DFT results

Within rev-vdW-DF2 on r²SCAN+rVV10 geometries, a lone titanium (Ti) atom on free-standing pristine monolayer 1H-WSe2, lattice stretched 6% in both in-plane directions (remark: not checked against measurements; may not be converged; the highest hop lies on one face, not in the crossing; assumes that the spin changes freely) is found to have an energy barrier for passing through the monolayer from its lowest-energy site of 3.12 eV.
Within LDA, perovskite SrTiO3 with 1 Al for Ti and 1 Ta for Ti in 8 formula units (lowest arrangement found, stress-free, space group Pm, pseudocubic axes a ≤ b ≤ c) (remark: not checked against measurements; omits the quantum motion that keeps real SrTiO3 non-polar; includes local shifts around the defects) is found to have a polar displacement parallel to a averaged over titanium sites of 0.020 Å, a mean polar off-centring of titanium along the b axis of 0.019 Å and a mean Ti polar displacement along the c axis of 0.000 Å.
a threefold-coordinated Si atom (O_3≡Si•) near the interface of SiO2 on Si(001) (model 3) (3.6 Å into the amorphous SiO2 from interface 2, total charge 0, reaction: Si• + H2O → Si-OH + H) was studied in HSE06 + transition-state theory with a kT/h prefactor (remark: one path at one site in one model; the released atom ends up bonded, not free; not checked against measurements), where its log10 of the forward rate constant (s⁻¹) from the ZPE-corrected barrier at 125 °C equals 2.8 and its log10 of the forward rate constant (s⁻¹) from the ZPE-corrected barrier at 400 °C equals 7.1.
Cleavage along a (111) plane doped with Ge at Al sites in aluminum (Al) (#225) (3.63 Ge atoms/nm² (1 per 4 primitive surface cells), charge-neutral supercell, cleaved between atomic layers 2.30 Å apart, Ge on the relaxed cleavage surface) was studied in r²SCAN, where its WF (of the face with Ge) equals 4.11 eV.